Calculated properties

r²SCAN run on LaNi3Ge2 (P63/mmc) finished: Re εr at 633 nm wavelength = -0.81, imaginary part of the dielectric constant at a wavelength of 633 nm = 15
r²SCAN run on SrCo4Al8 (I4/mmm) finished: Re εr at 633 nm wavelength = 1.5, imaginary part of the dielectric constant at a wavelength of 633 nm = 15
r²SCAN run on RhIr2Ga4 (I4/mmm) finished: Re εr at 633 nm wavelength = 1.9, imaginary part of the dielectric constant at a wavelength of 633 nm = 18
r²SCAN run on BaRu2Ge2 (Fddd) finished: Re εr at 633 nm wavelength = 9.3, imaginary part of the dielectric constant at a wavelength of 633 nm = 16